p-OSG (SiCOH) with 2 CH3 per 3 Si (cell composition Si27C18O45H54), one N2 molecule, at the limiting aperture of a single model cell, centered 2.7 Å from the closest atom of the undeformed glass, with a nearest contact of 2.87 Å from diffusant N to network H by rev-vdW-DF2 on r²SCAN+rVV10 geometries (remark: not checked against measurements; the glass is a bond-switching model; the top is approximate, as no saddle converged) => barrier to permeation (highest point of the easiest path through the glass, relative to the free gas) -0.14 eV, barrier to diffusion (highest point of the easiest path through the glass, relative to the lowest site) 0.07 eV
Pca2_1 HfO2:(Y,Sc) with 3.12% Y and 3.12% Sc on the cation sublattice and 1.56% charge-compensating V_O on the O sublattice, zero pressure, single Hf30YScO63 SQS realization, uniform (no nucleation or domain walls) switching through the tetragonal phase by r²SCAN+rVV10 => volume per cation site (at the transition state) 33.23 Å³, calculated band gap (at the transition state) 4.41 eV
N on O's site in amorphous In-Ga oxide (In:Ga = 3:1), at an O site originally bonded to Ga at 1.84 Å, Ga at 1.88 Å, In at 2.18 Å by hybrid DFT (HSE06) (remark: a learned potential made the glass; not checked against measurements, and a related check on crystals missed; one site in one model) => transition level above valence band (+1/-1) 1.82 eV
SiHN(C(CH3)(NCH3))(CH3)* → SiN(C(CH3)(NCH3))(CH3)* + H* on the Ru(0001) surface by harmonic transition-state theory on r²SCAN+rVV10//rev-vdW-DF2 (remark: the same calculation in rev-vdW-DF2 missed its lab check on barriers) => log10 of the forward rate constant in s⁻¹ (200 °C) 10.9, log10 of the forward rate constant in s⁻¹ (300 °C) 11.3, log10 of the forward rate constant in s⁻¹ (400 °C) 11.6, log10 of the backward rate constant in s⁻¹ (300 °C, per site at unit coverages) 9.3
IrSi (iridium silicide) (Pnma), interstitial C diffusion by RPBE on rescaled r²SCAN geometries (remark: not checked against measurements) => migration barrier for diffusion within the (100) plane (without zero-point energy) 1.42 eV, migration barrier for diffusion within the (100) plane (with zero-point energy from r2SCAN) 1.40 eV
gaseous CrI3, name: chromium triiodide by ωB97M-V without VV10//ωB97X-D3(BJ) (remark: not checked against measurements) => mean static electronic polarizability 23.3 Å³
initially clean amorphous HfO2 after adsorption of 5.0 HF/nm², reaction HF(g) → HF(surface, split or whole), surface area of 1.20 nm² per cell by r²SCAN+rVV10 (remark: not checked against measurements; a rebuilt layer, which a real surface needn't reach; one patch of a glass that a learned potential made) => mean reaction energy (from zero up to this coverage) -1.93 eV, mean reaction energy (from 2.5 per nm² up to this coverage) -1.64 eV
diamond cubic Si, C–As defect pair (C_Si–As_Si), global-minimum configuration found for each charge state by hybrid DFT (HSE06) (remark: the pair may not be bound) => lowest principal value of the elastic dipole (positive if it expands the crystal) (charge +1, Fermi level at the valence band top) -13.5 eV, middle principal value of the elastic dipole (positive if it expands the crystal) (charge +1, Fermi level at the valence band top) -13.5 eV, highest principal value of the elastic dipole (positive if it expands the crystal) (charge +1, Fermi level at the valence band top) -12.3 eV
aqueous-phase deprotonation reaction C4H14N3⁺ → C4H13N3 + H⁺, ligand, in any protonation state: diethylenetriamine by LC-ωPBE-D3(BJ)/SMD//B3LYP-D4 with no outer waters and a literature proton hydration energy (remark: the same calculation in ωB97M-V/SMD missed its lab check; the method's mean absolute error on like measurements is 3.8 log units) => pKa at 25 °C 13.6
free pair of neutral phosphorus and barium atoms, lowest state found, E(AB) − E(A) − E(B) by scalar-relativistic LDA (remark: not checked against measurements) => interaction energy (0.25 Å apart) 8682.6 eV, interaction energy (0.3 Å apart) 5769.8 eV, interaction energy (0.35 Å apart) 3904.0 eV, interaction energy (0.4 Å apart) 2728.6 eV, interaction energy (0.45 Å apart) 1977.5 eV, interaction energy (0.5 Å apart) 1479.7 eV
ZrO2 (zirconium oxide) (Pca2_1), Sr substituting for Zr by r²SCAN with HSE06 band edges + a polaron self-interaction correction (remark: a charge may not be stable; the host's gap may be too narrow; the carriers probably lie mostly on the host's atoms) => transition level above valence band (-1/-2) 1.19 eV, transition level below conduction band (-1/-2) 4.31 eV
amorphous mixed oxide of indium, gallium and zinc in the atomic proportions 5:1:6, O atom (bonded to 2 In and 2 Zn; to 1 In and 2 Zn without the defect; 3.14 Å from the defect) at an O vacancy (charge +2; the missing O was bonded to 2 In and 1 Ga; nearest metals In at 2.2 Å, Ga at 2.5 Å, Zn at 3.2 Å, Zn at 3.3 Å and In at 3.3 Å) by DFT (r2SCAN) (remark: such values missed their lab check; a learned potential made the glass; includes a lasting rearrangement of the glass; the sign means little, as η is near 1) => quadrupole coupling C_Q of ¹⁷O -2.83 MHz, field-gradient asymmetry η 0.95
amorphous SiO2 with a methylated surface, used as a model of SiOCH, having 2.8 Si-CH3 and 1.4 OH per square nanometer, reaction O-H* + Ru(C6H6)(chd) → O-Ru(C6H6)(chd·H)* (Ru(C6H6)(chd) = (benzene)(1,3-cyclohexadiene)ruthenium) at a full inhibitor layer of (dimethylamino)trimethylsilane (bound by SiMe3(NMe2) + H* → SiC3H9* + C2H7N; 0.7 per nm²), A = 1.45 nm² per cell by ωB97M-V//r²SCAN+rVV10 (remark: not checked against measurements; one patch of a glass that a learned potential made; the slab may have a lower form) => transition-state energy (relative to the separated reactants) 1.17 eV, activation barrier (from the adsorbed state) 1.90 eV, shift of the transition-state energy by the inhibitor (inhibited less uninhibited surface, each at its best site) 1.05 eV, reaction energy (from the separated reactants to the adsorbed products) -0.24 eV
elementary step CCN* + * → C2* + N* on NiSi2(111) with Si termination by optB88-vdW//rev-vdW-DF2 (remark: not checked against measurements) => reaction energy (each species adsorbed separately) 1.17 eV
gaseous BH2(SiH3), name: (silyl)borane by binary-encounter-Bethe (BEB) theory on Hartree-Fock orbitals with an ωB97M-V threshold (remark: not checked against measurements) => electron-impact ionization rate coefficient (Maxwellian electrons, kT = 2 eV) 1.4e-16 m³/s, electron-impact ionization rate coefficient (Maxwellian electrons, kT = 3 eV) 1.4e-15 m³/s, electron-impact ionization rate coefficient (Maxwellian electrons, kT = 5 eV) 1e-14 m³/s, electron-impact ionization rate coefficient (Maxwellian electrons, kT = 10 eV) 5.4e-14 m³/s
amorphous In-Ga-Zn oxide (In:Ga:Zn = 1:2:1), O atom (bonded to 1 In and 2 Zn; to 2 In and 1 Zn without the defect; 3.48 Å from the defect) at an O vacancy holding one H (charge -1; as H on metal; the missing O was bonded to 1 Ga and 3 Zn; nearest metals Zn at 1.7 Å, Zn at 1.8 Å, Zn at 2.3 Å, Ga at 2.8 Å and In at 3.5 Å) by DFT (r2SCAN) (remark: not checked against measurements; a learned potential made the glass; metals trap two of the electrons, and in HSE06 such forms are almost never as stable as charge +1; without the cell's charged background, about 0.2 eV higher per unit of positive charge; with the core hole its sign may differ) => initial-state O 1s binding-energy shift (relative to its element's mean in the defect-free film) -0.79 eV, initial-state O 1s binding-energy shift (relative to the same atom without the defect) -0.75 eV
2H-MoS2 (P6_3/mmc), Mg substituting for Mo by DD-RSH-CAM (remark: the carriers may be the host's own; a further charge may be stable) => lowest stable charge -2 e
cyclo[CH(SiCl2)CHCHCHCH]* → C5H5* + SiCl2* on the Si-terminated (011) surface of MnP-type RhSi (b < a < c) by harmonic transition-state theory on rev-vdW-DF2 (remark: this method missed its lab check on barriers) => log10 of the forward rate constant in s⁻¹ (200 °C) 3.7, log10 of the forward rate constant in s⁻¹ (300 °C) 5.5, log10 of the forward rate constant in s⁻¹ (400 °C) 6.8, log10 of the backward rate constant in s⁻¹ (300 °C, per site at unit coverages) 9.1
SrHfO3 perovskite, (001) epilayer, +2% equibiaxial strain, Pnma by DFT-PBEsol (remark: not checked against measurements) => strain energy relative to the stress-free cell 53.3 meV per formula unit, mean in-plane stress (positive if tensile) 6.4 GPa
gas-phase dissociative electron attachment e⁻ + Cu(hfac)(vtms) → Cu(vtms)⁻ (as loosely held pieces) + hfac, hfac: hexafluoroacetylacetonato, vtms: vinyltrimethylsilane by ωB97M-V//ωB97X-D3(BJ) (remark: not checked against measurements) => thermochemical threshold energy at 0 K 4.18 eV
zincite (ZnO), F interstitial defect, chemical potentials referenced to the elemental phases by r²SCAN with HSE06 band edges (remark: a lower state may be missing; not checked against measurements) => formation energy with Fermi level in mid gap -0.18 eV, most stable charge with Fermi level in mid gap -1 e
Mg-Nb co-doped wurtzite GaN with 4.17% Mg and 2.08% Nb on the cation sites, single-domain, fully relaxed Ga45Mg2NbN48 supercell, one special quasi-random structure by hybrid DFT (HSE06) (remark: the same calculation in r2SCAN+rVV10 missed its lab check) => piezoelectric constant d33 3.0 pm/V, piezoelectric constant d31 -1.5 pm/V, piezoelectric constant d15 -3.0 pm/V, piezoelectric constant d33,f of a clamped film (along c) 2.22 pm/V
clean ruthenium (0001) versus OH-terminated amorphous SiO2 (4.1 OH/nm²), initial uptake of (1-ethyl-1,4-cyclohexadiene)(ethylbenzene)ruthenium after the inhibitor aniline (100 Pa; a full layer wherever it stays), P_prec = 10 Pa by transition-state theory on optB88-vdW//r²SCAN+rVV10 (no better than guessing on published processes) (remark: r2SCAN+rVV10 missed its lab check on sticking probabilities; first steps on ideal surfaces, not a film's selectivity; one patch of a glass that a learned potential made; the reference surface relaxed to a lower form; the slab has a lower form; this approach missed its lab check on selectivity; uptake on Ru(0001) is rough; uptake on SiO2 is rough) => log10 of the uptake rate on Ru(0001) over that on SiO2 (150 °C) -6.7
Zr_S in free-standing monolayer 1T-ZrS2 by r²SCAN+rVV10 + spin-orbit coupling (remark: a carrier spreads over the cell; the same atoms are lower as another defect; such values missed their lab check) => transition level above valence band (+1/0) 1.24 eV, transition level below conduction band (+1/0) 0.25 eV, transition level relative to the vacuum level (+1/0) -5.51 eV, transition level above valence band (0/-1) 1.65 eV, transition level below conduction band (0/-1) -0.16 eV, transition level relative to the vacuum level (0/-1) -5.11 eV
complex-formation equilibrium Cu(H2O)4⁺ + C4H5NO4²⁻ = Cu(C4H5NO4)(H2O)⁻ + 3 H2O in aqueous medium, ligand, in any protonation state: iminodiacetate by ωB97M-V/SMD//B3LYP-D4 with 12 explicit outer waters (remark: this method missed its lab check; the method's mean absolute error on like measurements is 1.8 log units; a structure keeps a stray imaginary mode) => log10 of the binding constant at 25 °C 6.2, standard Gibbs energy of reaction at 25 °C -35.6 kJ/mol
Al-for-Si substitution at an undercoordinated Si site (three Si–N back bonds, one dangling bond) near the interface in SiO2-capped Si3N4, 2.0 Å into the a-Si3N4 from interface 1 by hybrid DFT (HSE06) (remark: one site in one model) => net spin moment (charge state 0) 0.00 μB, length of the Al atom's shortest bond, to N (charge state 0) 1.755 Å, intrinsic atomic orbital (IAO) charge of the Al atom (charge state 0) 1.26 e
amorphous mixed oxide of indium, gallium and zinc in the atomic proportions 1:3:2, In atom (bonded to 6 O; 3.61 Å from the defect) at an O vacancy holding two H (charge +2; as one H on metal and a hydroxyl; the missing O was bonded to 2 In, 1 Ga and 1 Zn; nearest metals Ga at 1.7 Å, In at 2.2 Å, Zn at 2.6 Å, In at 2.7 Å and Ga at 3.7 Å) by DFT (r2SCAN) (remark: such values missed their lab check, which had only other elements; a learned potential made the glass) => quadrupole coupling C_Q of ¹¹⁵In 231 MHz, field-gradient asymmetry η 0.82
InGaZnO4 in a low-density amorphous state at 5.53 g/cm³, In atom (bonded to 5 O and 1 H; to 6 O without the defect; 2.19 Å from the defect) at an O vacancy holding two H (charge 0; as two H on metals; the missing O was bonded to 1 In and 2 Ga; nearest metals Ga at 1.6 Å, In at 2.2 Å, Ga at 2.5 Å, Zn at 2.9 Å and Ga at 3.6 Å) by LAK on r²SCAN geometries (remark: such values missed their lab check, which had only other elements; a learned potential made the glass) => quadrupole coupling C_Q of ¹¹⁵In 289 MHz
α-Al2O3, Pb substituting for Al, charge -1, atom: Pb with 6 O at 2.19 to 2.47 Å, part of the defect by PBEsol ΔSCF on r²SCAN geometries (remark: such values missed their lab check, which had only other elements; the frozen core may make Pb's shifts too large) => core-level Pb 4f binding-energy shift (relative to Pb on Al's site at charge +1) -2.61 eV
the gas-phase dissociative ionization e⁻ + SiHMe2Cl → SiHMeCl + CH3⁺ + 2 e⁻ by ωB97M-V//ωB97X-D3(BJ) (remark: not checked against measurements) => thermochemical threshold energy at 0 K 13.74 eV
vacant O site near the interface of SiO2 on both polar faces of GaN, N-face (000-1) GaN/a-SiO2 interface 2, site 4.1 Å into the SiO2, bonded to 2 Si by hybrid DFT (HSE06) (remark: one site in one model) => net spin moment (charge state 0) 0.00 μB, shortest distance across the vacancy, Si-Si (charge state 0) 2.36 Å
amorphous In-Ga-Zn oxide (In:Ga:Zn = 3:1:2), O atom (neighbours Zn at 2.01 Å (which has 5 O), In at 2.06 Å (4 O), In at 2.10 Å (6 O); 2.47 Å from the defect) at an O vacancy holding one H (charge +1; as H on metal; the missing O was bonded to 3 In and 1 Zn; nearest metals Zn at 1.8 Å, In at 2.1 Å, In at 2.5 Å, In at 2.6 Å and Zn at 3.6 Å) by LAK on r²SCAN geometries (remark: such values missed their lab check; a learned potential made the glass) => quadrupole coupling C_Q of ¹⁷O 3.79 MHz, field-gradient asymmetry η 0.47